DFT results

Q: What does PBEsol give for neutral interstitial H (H_i) in NaMnBi (#129) (24-atom supercell)?
A: The greatest distance moved by any host atom is 0.183 Å.